Computed values

Formula; Symmetry; System; Functional; Result
Sr2MgBiSb; Cmc21, orthorhombic; -; r²SCAN+rVV10 and r²SCAN; "centre of the most intense infrared absorption band 123 cm⁻¹; IIR of the strongest band 201 km/mol; sum of IR intensities 1045 km/mol; highest longitudinal-optic (LO) polar mode frequency 264 cm⁻¹"
defect chalcopyrite HgGa2S4; I-4; holes; HSE06+SOC; "thermoelectric power at 300 K and a carrier density of 1e+18 cm⁻³ 642 μV/K; thermoelectric power at 300 K and a carrier density of 1e+19 cm⁻³ 445 μV/K; thermoelectric power at 300 K and a carrier density of 1e+20 cm⁻³ 261 μV/K; thermoelectric power at 300 K and a carrier density of 1e+21 cm⁻³ 111 μV/K"
SrNb4O6; P4/mmm; at 600 K; DFT (r2SCAN); "median heat-carrier MFP 3.5 nm; thermal-conductivity-weighted median phonon group velocity 2.8 km s⁻¹; median lifetime of the phonons responsible for heat conduction 1.4 ps"
BiAlO3; P4mm, tetragonal; -; DFT (r2SCAN); "NLO coefficient d_powder 4.48 pm/V; d_max for E(2ω) ∥ E(ω) 5.65 pm/V; Miller's delta 0.059 pm/V"
In6WO12; R-3, rhombohedral; -; DFT (r2SCAN); "implicit (volume expansion) part of the temperature derivative of the energy gap at 300 K -0.23 meV/K; lattice expansion contribution to the zero-point renormalization of the band gap -68 meV; thermal expansion contribution to the band gap renormalization at 300 K (including zero-point expansion) -108 meV"
PtIn8O8; Fm-3m, cubic; -; DFT (r2SCAN); calculated smallest direct gap including spin–orbit coupling (SOC) 1.07 eV
calcium chlorite; Ccce, orthorhombic; -; r²SCAN+rVV10; "root-mean-square displacement of calcium atoms along a at 298 K 0.087 Å; √⟨u_b²⟩ of Ca at 298 K 0.116 Å; rms displacement of Ca along c at 298 K 0.090 Å; root-mean-square displacement of chlorine atoms along a at 298 K 0.098 Å; √⟨u_b²⟩ of Cl at 298 K 0.104 Å; rms displacement of Cl along c at 298 K 0.108 Å"
Sr3Rh8B6; Fmmm, orthorhombic; -; DFT (r2SCAN); bulk resistivity at room temperature 23.0 μΩ cm
ScAlN2; Pmc21, orthorhombic; hole carriers; PBEsol on HSE06 bands; ħω_max 107 meV
ZnBeTe2; Cm; -; r²SCAN+rVV10 and r²SCAN; single-crystal elastic constant C46 -2.6 GPa
stannite copper zinc germanium sulfide; I-42m, tetragonal; -; DFT (r2SCAN); "lattice vibrational free energy at 50 K 39 meV per atom; lattice vibrational free energy at 100 K 36 meV per atom; lattice vibrational free energy at 200 K 19 meV per atom; lattice vibrational free energy at 298 K -7 meV per atom; lattice vibrational free energy at 600 K -128 meV per atom; lattice vibrational free energy at 1000 K -348 meV per atom"
Na2CrH2F8; C2/m, monoclinic; -; r²SCAN+U; net magnetization 0.15 μB/atom